Calculated properties

Cd7S5Se2 (space group I-4m2), +2.25% shear strain between [001] and [110] / Stillinger-Weber (force field) / strain energy 1.745 meV/atom / shear stress τ 0.964 GPa
VNbSe4 (space group Pmma) / r2SCAN / calculated band gap 0.0 eV
Zr3C2N (space group P-31m) / PBEsol / volume per atom 12 A^3/atom
InSbS4 (space group Cmmm) / PBEsol / volume per atom 23 A^3/atom
ordered Sn0.5Ge0.5Se0.5Te0.5 (space group Pmn21, #31) / HSE06@PBE / calculated band gap 0.6 eV
InGa3Sb4 (space group R3m) / MACE-MPA-0 (machine-learned potential) / volume per atom 31 A^3/atom
KLaO6Zr2 (space group Fm-3m, #225) / mBJ (remark: doubtful) / directionally averaged hole effective mass (harmonic mean) 1.639 mₑ
AlBaGa (space group P-6m2, #187) / PBEsol+D3(BJ) / volume per atom 28 A^3/atom
InN3ScY (space group P3m1, #156) / PBE / elastic constant C33 325.8 GPa / elastic constant C44 79.08 GPa
CrGe2S3 (space group Immm, #71), -1.2% uniaxial strain along [001] / PBEsol / longest center-to-vertex distance in the Ge coordination polyhedron 2.711 angstrom / strain averaged over the two transverse directions 0.384 %
CoGa8Y2 (space group P4/mmm, #123), -1% uniaxial strain along [001] / MACE-MPA-0 (machine-learned potential) / strain energy 0.627 meV/atom / stress along the uniaxial loading direction (positive for tension) -1.106 GPa
CuAu-ordered Ga2PAs (space group P-4m2), +1% biaxial strain in the (100) plane / GW (G0W0@PBE) / calculated band gap 1.3 eV [lab value: unstrained GaP0.5As0.5 (alloy, F-43m): band gap 2.05 eV]
WMo (space group Cmmm) / PBEsol / density of states within about 0.2 eV of the Fermi energy 0.541 states/eV per atom / Fermi velocity averaged over the Fermi surface 7.559 10⁵ m/s
Cl2Zn (space group R-3m, #166) / LDA (remark: doubtful) / directionally averaged hole effective mass (harmonic mean) 1.670 mₑ
Fe3Mn3N2Zr2 (space group P-4m2, #115) / MACE-MPA-0 (machine-learned potential) / Hill-averaged shear modulus GH 63.89 GPa / E_Hill 167.4 GPa / elastic constant C11 245.2 GPa / elastic constant C12 91.77 GPa / elastic constant C13 101.3 GPa / elastic constant C33 242.4 GPa
HfPt3Se8, sheet, +0.8% biaxial strain in its plane / PBE / strain energy 1.241 meV/atom / average in-plane stress σ2D (+ tensile, − compressive) 0.620 N/m
CdIn2O6Si (space group P-6m2, #187) / LDA (remark: doubtful: it includes the strain energy of another functional's geometry) / E_f -1.8 eV atom⁻¹
TaMoS4 (space group P-6m2), +2% biaxial strain in the (0001) plane / r2SCAN / density of states within about 0.2 eV of the Fermi energy 0.398 states/eV per atom
NiFe2Co (space group P-6m2) / MEAM (force field) / elastic constant C44 59.45 GPa / ν_VRH 0.339 / longitudinal wave speed cL in a polycrystal 5.873 km/s / polycrystalline shear wave velocity 2.902 km/s / Debye temperature (elastic) 430.6 K
ordered Cd0.25Hg0.25Zn0.5S (space group P3m1, #156), +2% biaxial strain in the (10-10) plane / Stillinger-Weber (force field) / volume per atom 23 A^3/atom
Mg2OSe6Sn, 2D sheet / HSE06@PBE / calculated band gap 2.5 eV
hexagonal AlO3Y, -1.6% uniaxial strain along [1-100] / HSE06@PBE / calculated band gap 5.5 eV
Fe2PdPt (space group Pmmm, #47) / LDA / calculated band gap 0.0 eV
CoRu7 (space group Im-3m, #229) / PBE / calculated band gap 0.0 eV
MnNbTaV3 (space group R3m, #160) / MACE-MPA-0 (machine-learned potential) / bulk elastic modulus 217 GPa
AlHf4N3 (space group P63/mmc, #194), +1% biaxial strain in the (0001) plane / PET-OMAD-S (machine-learned potential) / volume per atom 14 A^3/atom
O8Si3W (space group C2/m, #12) / PET-OMat-S (machine-learned potential) / Hill-averaged shear modulus GH 155.9 GPa / E_Hill 392.0 GPa / ν_VRH 0.257 / longitudinal wave speed cL in a polycrystal 8.861 km/s / polycrystalline shear wave velocity 5.068 km/s / Debye temperature (elastic) 805.1 K
CaF2 (space group Fm-3m, #225), +0.75% uniaxial strain along [110] / PBE0@PBE / calculated band gap 10.2 eV [lab value: unstrained CaF2 (fluorite, Fm-3m): band gap 12.2 eV (low temperature)]
HfSnSi2O8 (space group I-4m2), -3.6% biaxial strain in the (001) plane / MACE-MPA-0 (machine-learned potential) / volume per atom 10 A^3/atom
GeSi3Ti3V (space group Pm, #6), +2% biaxial strain in the (010) plane / PBE / density of states within about 0.2 eV of the Fermi energy 0.631 states/eV per atom
Ge2Si2TiV (space group F222, #22), -0.8% uniaxial strain along [100] / PBE / lattice parameter a 4.789 angstrom / b lattice parameter 8.351 angstrom / c-axis length 8.616 angstrom / crystallographic density Dx 5.787 g/cm3 / average nearest-neighbour interatomic distance 2.554 angstrom / smallest first-neighbour distance of silicon 2.546 angstrom
ordered NiGe0.5Si0.5 (space group Pmc21, #26), -2.4% uniaxial strain along [100] / RPBE / density of states at the Fermi level 0.306 states/eV per atom